Calculated properties

[DFT (PBE)] BST50 (BaSrTi2O6) (Fm-3m) (remark: doubtful: it includes the strain energy of another functional's geometry): energy of mixing ΔE_mix (reference states: SrTiO3 and BaTiO3, both in space group I4/mcm) = 6.403 meV atom⁻¹